First-principles data

MgAg2HfSe4 in No. 82 was studied in DFT-r2SCAN, where its bulk modulus B0 equals 50 GPa.
MnPt3Ni12 in No. 123 was studied in PET-OMat-S (machine-learned potential), where its bulk modulus B0 equals 194 GPa.
AgSbS in No. 62 was studied in SevenNet-l3i5 (machine-learned potential), where its bulk modulus B0 equals 43 GPa.
Within PET-MAD-S 1.6 (machine-learned potential), CdHg3S3Se in Amm2 is found to have a bulk modulus B0 of 52 GPa.
Within DFT-PBEsol, VNiSi in No. 62 is found to have a bulk modulus B0 of 215 GPa.
Within PET-OMat-S (machine-learned potential), Pd2PtCo5 in No. 65 is found to have a bulk modulus B0 of 159 GPa.
Within MACE-MPA-0 (machine-learned potential), FeCoNi14 in No. 38 is found to have a bulk modulus B0 of 207 GPa.
Within DFT-PBEsol, CsHP2MoO9 in No. 14 is found to have a bulk modulus B0 of 19 GPa.
WPd8 in No. 139 was studied in GFN1-xTB (tight binding), where its bulk modulus B0 equals 156 GPa.
Rb2CaF2I2 in No. 139 was studied in PBEsol+D3, where its bulk modulus B0 equals 25 GPa.
Within DFT-r2SCAN, Ni2PtAl3 in No. 156 is found to have a bulk modulus B0 of 158 GPa.
Mg2GdPd in No. 139 was studied in DFT-r2SCAN, where its bulk modulus B0 equals 62 GPa.
Ti3Co4Ag in No. 166 (in the Ti3Co4Cu lattice) was studied in PET-OMat-S (machine-learned potential), where its bulk modulus B0 equals 209 GPa.
Within rev-vdW-DF2, P2Te3 in No. 164 (in the As2Te3 lattice) (remark: doubtful: it relaxed to a cell whose proportions differ from the given one's by over 8%) is found to have a bulk modulus B0 of 14 GPa.
Within PET-MAD-S 1.6 (machine-learned potential), Ba2Ag4CuGe3 in No. 115 is found to have a bulk modulus B0 of 62 GPa.
Within DFT-r2SCAN, V2AuAl in No. 139 (in the Ta2AuAl lattice) is found to have a bulk modulus B0 of 83 GPa.
V2Pt3 in No. 63 was studied in PET-OMat-S (machine-learned potential), where its bulk modulus B0 equals 209 GPa.
ordered Pb2NBr0.5I0.5 in No. 166 was studied in MACE-MPA-0 (machine-learned potential), where its bulk modulus B0 equals 49 GPa.
SnGeS2 in P4/mmm was studied in DFT-PBEsol, where its bulk modulus B0 equals 66 GPa.
Within DFT-PBEsol, Sc3CuAu in No. 10 is found to have a bulk modulus B0 of 86 GPa.
Within DFT-r2SCAN, Be2Ge in No. 225 is found to have a bulk modulus B0 of 97 GPa.
Within PET-OMat-S (machine-learned potential), RuNi5 in No. 65 is found to have a bulk modulus B0 of 193 GPa.
In8Al in I4/mmm was studied in DFT-PBEsol, where its bulk modulus B0 equals 46 GPa.
Within DFT-PBEsol, MgFePd6 in No. 123 is found to have a bulk modulus B0 of 172 GPa.
Within DFT-PBEsol, HfTiAsB in No. 186 (in the HfTiAsP lattice) is found to have a bulk modulus B0 of 94 GPa.
Ag7Cd in No. 225 (in the Ag7In lattice) was studied in DFT-r2SCAN, where its bulk modulus B0 equals 93 GPa.
Within PET-MAD-S 1.6 (machine-learned potential), FrKLiAuTe2 in No. 156 is found to have a bulk modulus B0 of 24 GPa.
HfCr4In3 in No. 123 was studied in DFT-PBEsol, where its bulk modulus B0 equals 110 GPa.
Within DFT-HSE06, Na2MgH4 in I4/mmm is found to have a bulk modulus B0 of 32 GPa.
ScCu4Cd in F-43m was studied in DFT-PBEsol, where its bulk modulus B0 equals 130 GPa.
Within SevenNet-0 (machine-learned potential), La3Pd4Zn4 in Immm is found to have a bulk modulus B0 of 77 GPa.
ordered Sc2SnTe0.25Se0.75 in No. 166 was studied in DFT-PBEsol, where its bulk modulus B0 equals 72 GPa.